DFT results

W2Mo3S2Se8 (Cm), sheet, 2 layers | HSE06+D3(BJ) | computed minimum vertical band gap: 1.901 eV | hole conductivity effective mass (directional harmonic mean): 1.121 m_0
KAsF6 (#12), (010) slab, film thickness 3.8 Å | PBEsol | computed minimum vertical band gap: 5.948 eV
Lu2S2Te (#71), (010) slab, film thickness 7.8 Å | HSE06 | computed minimum vertical band gap: 2.833 eV
CuAlSeTe (#9), (010) slab, film thickness 8.2 Å | mTASK | computed minimum vertical band gap: 2.334 eV
Mg2CdZnS4 (#8), (010) slab, film thickness 6.0 Å | r2SCAN | computed minimum vertical band gap: 3.233 eV
CsLiSnCl6 (#149), (11-20) slab, film thickness 9.8 Å | r2SCAN | computed minimum vertical band gap: 1.916 eV
ordered Sn0.5Ge0.5O2 (#12), (001) slab, film thickness 22.3 Å | HSE12 | computed minimum vertical band gap: 4.612 eV
InSnSb (P3m1), (11-20) surface, 4.3 Å film | HSE06 (remark: doubtful) | computed minimum vertical band gap: 0.575 eV
TiGeO4 (#119), (100) slab, film thickness 3.7 Å | LDA | computed minimum vertical band gap: 3.806 eV
BaCaAsF (#129) | HSE06 | computed minimum vertical band gap: 2.433 eV
Li2AgAsS4 (#121), (100) slab, film thickness 13.9 Å | GAM | computed minimum vertical band gap: 1.310 eV
Cs2PbCl2At2 (#139), (100) slab, film thickness 8.5 Å | HSE06 | computed minimum vertical band gap: 2.978 eV